Computed values

Task: estimate the HSE06 (relaxed in HSE06) result for chlorine substituting for oxygen in amorphous InGaZnO$_{4}$ (replacing O at a site with unrelaxed neighbours Ga at 1.93 Å, Zn at 1.95 Å, Ga at 1.97 Å) (remark: a learned potential made the glass; not checked against measurements; one site in one model).
Answer: Fermi level, counted upwards from the conduction band minimum, at which the ion takes two electrons and parts into a neutral O vacancy and a distant ion (charge +1) 0.72 eV